Relaxed structures from a DFT study of the gas-phase insertion MoH2(EtCp)2 + SiF2 → MoH(SiHF2)(EtCp)2

They can include metastable forms and fragments. Learned potentials proposed many of the starting structures.

A free molecule (14 C, 2 F, 20 H, 1 Mo and 1 Si atoms, singlet), relaxed in ωB97X-D3(BJ):
38
pbc="F F F"
Mo -0.224 -0.21 -0.095
C 2.988 0.483 -2.349
H 3.54 -0.467 -2.419
H 3.565 1.24 -2.902
H 2.959 0.768 -1.287
C 1.581 0.35 -2.926
H 1.638 0.01 -3.975
H 1.087 1.335 -2.958
C 0.695 -0.609 -2.174
C 1.103 -1.665 -1.318
H 2.13 -1.94 -1.088
C -0.068 -2.344 -0.854
H -0.064 -3.194 -0.176
C -1.22 -1.734 -1.436
H -2.252 -2.063 -1.332
C -0.736 -0.659 -2.244
H -1.354 0.011 -2.841
C -2.946 -0.173 2.872
H -2.797 -1.07 2.252
H -3.779 0.406 2.442
H -3.253 -0.494 3.879
C -1.665 0.653 2.938
H -0.873 0.09 3.455
H -1.839 1.562 3.541
C -1.139 1.101 1.6
C -1.881 1.275 0.402
H -2.94 1.062 0.27
C -0.994 1.83 -0.582
H -1.273 2.108 -1.597
C 0.303 1.981 -0.006
H 1.189 2.407 -0.473
C 0.207 1.521 1.343
H 0.997 1.588 2.09
F 2.999 -0.084 1.125
Si 1.583 -0.835 1.411
H 1.396 -0.627 2.876
F 2.004 -2.403 1.347
H -0.667 -1.209 1.188

The reactants' complex (14 C, 2 F, 20 H, 1 Mo and 1 Si atoms, singlet), relaxed in ωB97X-D3(BJ):
38
pbc="F F F"
Mo 0.616 0.214 -0.492
C -3.179 -0.958 -0.812
H -4.209 -1.018 -0.431
H -2.503 -1.387 -0.056
H -3.125 -1.587 -1.715
C -2.798 0.489 -1.112
H -2.934 1.114 -0.216
H -3.476 0.899 -1.881
C -1.391 0.678 -1.612
C -0.616 -0.249 -2.359
H -0.918 -1.26 -2.625
C 0.618 0.387 -2.722
H 1.403 -0.054 -3.332
C 0.626 1.709 -2.183
H 1.387 2.474 -2.326
C -0.614 1.865 -1.481
H -0.916 2.758 -0.938
C -0.119 -0.64 3.347
H -0.782 -1.014 4.141
H -0.612 0.21 2.851
H 0.794 -0.26 3.83
C 0.194 -1.747 2.344
H 0.705 -2.58 2.86
H -0.737 -2.165 1.93
C 1.078 -1.324 1.2
C 2.073 -0.306 1.225
H 2.254 0.375 2.055
C 2.778 -0.298 -0.014
H 3.606 0.361 -0.27
C 2.202 -1.325 -0.823
H 2.528 -1.606 -1.822
C 1.143 -1.947 -0.082
H 0.526 -2.784 -0.407
H -0.692 -0.016 0.495
H 0.543 1.504 0.608
F 0.823 3.905 0.137
Si 1.982 2.809 0.531
F 1.742 2.771 2.159
